Computed values

monoclinic YAl<sub>3</sub>N<sub>4</sub> [Cm, #8], Y-site Zn (Zn<sub>Y</sub>), atomically ordered alloy by G0W0@r²SCAN + r²SCAN relaxation energies (remark: the host's gap may be too narrow; not converged with the cell's size; not checked against measurements) => (+/0) donor level above the valence band 0.96 eV, (0/-) acceptor level above the valence band 1.23 eV
OH-terminated α-quartz SiO<sub>2</sub>(0001) (9.7 geminal OH per nm²) after uptake of 5.6 HF per nm², cell area 1.44 nm² by r²SCAN+rVV10 (remark: from a provisional projection) => mean ICOHP per F–Si bond, added F with 1 Si neighbours -8.35 eV, mean BO(F–Si) by ICOBI, added F bonded to 1 Si 0.60
cubic Mo (molybdenum) [Im-3m, #229], Ti impurity by DFT-r2SCAN (remark: this method missed its lab check on differences between solutes) => equilibrium activation energy for diffusion by the vacancy mechanism, relative to its most stable site 4.60 eV
InGaZnO4 [P2/m], Zn on Ga's site next to Zn on Ga's site, with its cations ordered, in its lowest form at each charge by DD-r²SCAN (remark: the supercell may bias an open shell's anisotropy; not checked against measurements) => lowest eigenvalue of the elastic dipole tensor in charge state 0 (positive for lattice expansion) 8.2 eV, second-largest principal component of the elastic dipole tensor for charge state 0 (positive if the defect expands the lattice) 8.5 eV, largest principal value of the elastic dipole tensor in charge state 0 (positive for lattice expansion) 10.6 eV